Calculated properties

Formula & System & Method & Remark & Energy relative to the wurtzite phase [meV per formula unit] \\
\hline
Sc-alloyed GaN in the layered hexagonal phase (layers held flat, 25% Sc on cation sites, ordered in full columns along c) & stress-free, Ga36Sc12N48 cell & r2SCAN+rVV10 & not checked against measurements & 278.2 \\
zb-GaN:Ca,Ta with Ca on 33.3% and Ta on 16.7% of cation sites & stress-free, one quasi-random Ga24Ca16Ta8N48 cell & r2SCAN & not checked against measurements & 50.3 \\
zinc blende Al0.75Sc0.25N with Mg on 2.08% of the cation sites and O on 2.08% of the anion sites & stress-free, one quasi-random Al35Sc12MgN47O cell & PBEsol & not checked against measurements & 96.1 \\
h-BN-like AlN with 16.7% Yb substitution on the cation sublattice, layers constrained to be planar & stress-free, one quasi-random Al40Yb8N48 cell & PBEsol & not checked against measurements & 172.7 \\
B3-type ZnO with Ca at 8.33% cation-site occupancy & stress-free, one quasi-random Zn44Ca4O48 cell & r2SCAN & not checked against measurements & 24.2 \\
zb-AlN:Zn,V with Zn on 33.3% and V on 16.7% of cation sites & stress-free, one quasi-random Al24Zn16V8N48 cell & r2SCAN+rVV10 & not checked against measurements & 8.6 \\
rock salt Al0.67Sc0.33N with La on 4.17% of the cation sites & stress-free, one quasi-random Al30Sc16La2N48 cell & PBEsol & the same calculation in r2SCAN+rVV10 missed its lab check & 134.1 \\
zinc blende ZnO with Cd on 8.33% of the cation sites & stress-free, one quasi-random Zn44Cd4O48 cell & r2SCAN+rVV10 & not checked against measurements & 17.5 \\
zinc and hafnium co-doped GaN, hexagonal BN-like polymorph with planarity enforced, 8.33% and 8.33% of cation sites respectively & stress-free, one quasi-random Ga40Zn4Hf4N48 cell & r2SCAN & not checked against measurements & 369.9 \\
rock salt ZnO with Mg on 66.7% of the cation sites & stress-free, one quasi-random Mg32Zn16O48 cell & HSE06 on r2SCAN+rVV10 geometries & the same calculation in r2SCAN+rVV10 missed its lab check & -35.9 \\
B3-type GaN with Gd at 8.33% cation-site occupancy & stress-free, one quasi-random Ga44Gd4N48 cell & PBEsol & not checked against measurements & 21.0 \\
B3-type AlN with In at 16.7% cation-site occupancy & stress-free, one quasi-random Al40In8N48 cell & r2SCAN+rVV10 & not checked against measurements & 33.5 \\
zb-AlN:Zn,Ta with Zn on 33.3% and Ta on 16.7% of cation sites & stress-free, one quasi-random Al24Zn16Ta8N48 cell & PBEsol & not checked against measurements & 43.1 \\
Sc-doped rocksalt AlN with 4.17% of the cation sites substituted & stress-free, one quasi-random Al46Sc2N48 cell & r2SCAN & the same calculation in r2SCAN+rVV10 missed its lab check & 320.0 \\
Gd-doped rocksalt Al₀.₈₃Sc₀.₁₇N with 8.33% of the cation sites substituted & stress-free, one quasi-random Al36Sc8Gd4N48 cell & r2SCAN & the same calculation in r2SCAN+rVV10 missed its lab check & 309.7 \\
zinc blende Al0.75Sc0.25N with P on 8.33% of the anion sites & stress-free, one quasi-random Al36Sc12P4N44 cell & PBEsol & not checked against measurements & 104.2 \\